* La$_2$NiRu$_3$ (space group R$\bar{3}$m): r2SCAN elastic constant C$_{11}$ 197 GPa, elastic constant C$_{12}$ 158 GPa, elastic constant C$_{13}$ 99.5 GPa, elastic constant C$_{33}$ 178 GPa, elastic constant C$_{44}$ 30.0 GPa, elastic constant C$_{14}$ 5.7 GPa
* Ba3ZnB5O10(PO4) (space group Pmn2_1, #31): r2SCAN average QTAIM charge of Ba 1.67 e, average QTAIM charge of Zn 1.37 e, average QTAIM charge of B 2.42 e, average QTAIM charge of P 3.85 e, average QTAIM charge of O -1.60 e
* SrAu$_3$Sb$_2$ (space group P$\bar{1}$): r²SCAN+rVV10 electronic DOS at the Fermi energy 0.16 per eV per atom
* TlH$_8$Te$_2$ (space group C2/m): r²SCAN+rVV10 V/N 18.8 Å^3/atom
* C$_5$H$_8$O$_4$ (space group C2/c): r²SCAN+rVV10 calculated minimum direct band gap 5.52 eV
* Ca(H$_2$SO$_4$)$_2$(HSO$_4$)$_2$ (space group P$\bar{1}$): r²SCAN+rVV10 elastic constant C$_{44}$ 10.5 GPa, elastic constant C$_{55}$ 12.8 GPa, elastic constant C$_{66}$ 18.6 GPa, elastic constant C$_{14}$ -0.5 GPa, elastic constant C$_{15}$ 2.7 GPa, elastic constant C$_{16}$ 4.3 GPa
* FeIr (space group R$\bar{3}$m): r2SCAN highest spin moment in any atom-centred sphere 3.06 Bohr magnetons
* Sc$_{12}$Cu$_5$In (space group Immm): r2SCAN bulk modulus B$_0$ 75 GPa
* TaIr$_2$Ge$_2$ (space group Pnnm): r2SCAN worst-axis ρ$_{0λ}$ 129 ×10⁻¹⁶ Ω m²
* C$_6$H$_{13}$InO$_3$ (space group P1): HSE06 calculated electronic band gap 5.25 eV
* ordered CaAg$_2$Ga$_{0.5}$Al$_{1.5}$ (space group P$\bar{4}$m2): r2SCAN principal EFG component V$_{zz}$ at the Ca site 1.05 ×10²¹ V/m², η$_Q$(Ca) 0.28, Ca quadrupolar coupling magnitude 1.04 MHz, highest Ca NQR frequency 0.220 MHz, principal EFG component V$_{zz}$ at the Ga site -2.03 ×10²¹ V/m², η$_Q$(Ga) 0.00
* Ca$_2$Ag$_5$Zn$_{12}$ (space group R$\bar{3}$m): r2SCAN average QTAIM charge of Ca 1.40 e, average QTAIM charge of Ag -0.37 e, average QTAIM charge of Zn -0.08 e
* Y$_2$Ir$_3$Al$_9$ (space group C2/c): r2SCAN worst-axis ρ$_{0λ}$ 43.6 ×10⁻¹⁶ Ω m²
* Na$_2$MnF$_4$ (space group Pbam): r²SCAN+U electron effective mass 0.58 m_e
* CaPd2Zn2 (space group I4/mmm): r2SCAN formation energy per atom -0.57 eV atom⁻¹
* C$_3$H$_6$S$_4$ (space group P2$_1$/c): r²SCAN+rVV10 electron effective mass along [010] 0.26 m_e
* Ca$_3$LaMn$_2$Ir$_2$O$_{12}$ (space group P1): r²SCAN+U ⟨V$_{Bader}$⟩(Ca) 11.3 Å^3, ⟨V$_{Bader}$⟩(La) 16.7 Å^3, ⟨V$_{Bader}$⟩(Mn) 7.8 Å^3, ⟨V$_{Bader}$⟩(Ir) 11.6 Å^3, ⟨V$_{Bader}$⟩(O) 12.0 Å^3
* MgIr2Zn3Si2 (space group P3m1): r2SCAN elastic constant C$_{11}$ 306 GPa, elastic constant C$_{12}$ 169 GPa, elastic constant C$_{13}$ 56.1 GPa, elastic constant C$_{33}$ 234 GPa, elastic constant C$_{44}$ 63.1 GPa, elastic constant C$_{14}$ -4.8 GPa
* LaMg$_8$Zn$_4$ (space group I4/mmm): r2SCAN V/N 20.3 Å^3/atom
* AlCrTe$_4$ (space group P2/m): r²SCAN+rVV10 Cr quadrupolar coupling magnitude 3.26 MHz, highest Cr NQR frequency 1.80 MHz
* SrIr4Ge6 (space group I-42m): r2SCAN 5d orbital population per Ir atom (occupied states) 8.1, occupied Ir 5d band centre relative to E$_F$ -3.66 eV, 4s orbital population per Ge atom (occupied states) 1.5, occupied Ge 4s band centre relative to E$_F$ -9.27 eV, 4p orbital population per Ge atom (occupied states) 2.7, occupied Ge 4p band centre relative to E$_F$ -4.02 eV
* MnP3O9 (space group Cc): r²SCAN+U d ln M/d ln V 0.07, bulk modulus B 48.2 GPa
* Rb$_3$CaSn$_2$Br$_9$ (space group P$\bar{3}$m1): r²SCAN+rVV10 ⟨V$_{Bader}$⟩(Rb) 34.9 Å^3, ⟨V$_{Bader}$⟩(Ca) 13.1 Å^3, ⟨V$_{Bader}$⟩(Sn) 21.7 Å^3, ⟨V$_{Bader}$⟩(Br) 44.1 Å^3
* K$_2$Zr(NH$_2$)$_6$ (space group R$\bar{3}$c): r2SCAN elastic constant C$_{11}$ 42.7 GPa, elastic constant C$_{12}$ 22.2 GPa, elastic constant C$_{13}$ 11.8 GPa, elastic constant C$_{33}$ 42.8 GPa, elastic constant C$_{44}$ 9.6 GPa, elastic constant C$_{14}$ -0.1 GPa